Calculated properties

band alignment (HSE06, as a correction to r2SCAN+U+rVV10) run on α-manganese molybdate, (1 1 0) slab, against: GaAs finished: E_CBM − E_CBM(GaAs) for the most stable facet in HSE06 = 0.90 eV, HSE06 valence band offset (hole barrier) from GaAs at the most stable surface = 1.08 eV, minimum band offset relative to GaAs (HSE06) = 0.90 eV